Task: estimate the DD-PBE0 on HSE06 geometries result for a complex of a W substitutional on Hf and an Y substitutional on Zr in ordered Hf₀.₅Zr₀.₅O₂ (space group Pc, no. 7) (polar orthorhombic phase, Hf and Zr in alternate (001) planes, charge -1, spin 1, about C1 symmetry, nucleus: O with 1 W at 2.05 Å, 1 Hf at 2.14 Å and 1 Zr at 2.16 Å, 2.05 Å from the atom with the most spin).
Answer: isotropic ¹⁷O HFCC 2.23 MHz, electron–nuclear dipolar coupling constant T for ¹⁷O (A∥ = A_iso + 2T) 2.24 MHz, eQV_zz/h at the ¹⁷O nucleus 2.76 MHz and Voronoi spin population of the atom 0.073 electrons

Task: estimate the DD-PBE0 on HSE06 geometries result for a Tc substitutional on Ti in rutile O₂Ti (charge -2, spin 3/2, about Cs symmetry, nucleus: O with 2 Ti at 1.86 to 1.94 Å and 1 Tc at 2.05 Å, 2.05 Å from the atom with the most spin, mean of 2 alike) (remark: this charge is never the stable one).
Answer: isotropic ¹⁷O HFCC -0.52 MHz, electron–nuclear dipolar coupling constant T for ¹⁷O (A∥ = A_iso + 2T) -1.71 MHz, eQV_zz/h at the ¹⁷O nucleus -2.67 MHz and Voronoi spin population of the atom 0.039 electrons